rhombohedral NbW2C2 (R-3m, No. 166); PBEsol+DMFT; computed Eg: 0.00 eV
orthorhombic Ca3VO4 (Cmmm, No. 65); PBEsol (remark: not the ground state); incompressibility: 129 GPa
cubic NiIn2 (Fm-3m, No. 225), in the AuIn2 lattice; PBEsol; DOS within ~0.2 eV of EF: 0.560 states/eV per atom; avg. Fermi velocity vF: 8.009 10⁵ m/s; maximum spin magnetic moment on a single atom: 0.000 μB; isotropically averaged Drude plasma energy: 6.466 eV; directionally averaged resistivity–mean free path product: 9.866 10⁻¹⁶ Ω m²
rhombohedral manganese metasilicate (R-3, No. 148); OFR2; total magnetic moment per atom: 0.00 μB/atom
trigonal Ga7AlN5As3 (P3m1, No. 156), -4.5% biaxial strain in (0001), no Poisson relaxation; r2SCAN; min. optical phonon freq. at Γ (imag. as negative): 27.57 cm-1
Cd6S2Te3Se (Cm); PET-MAD-S 1.6 (machine-learned potential); atomic volume: 30.7 A^3/atom
tetragonal K2CdSnS4 (I-4, No. 82), pressure: 0.5 GPa; PBEsol; atomic volume: 27.5 A^3/atom
orthorhombic CaSe3 (Cmcm, No. 63); r2SCAN; atomic volume: 27.2 A^3/atom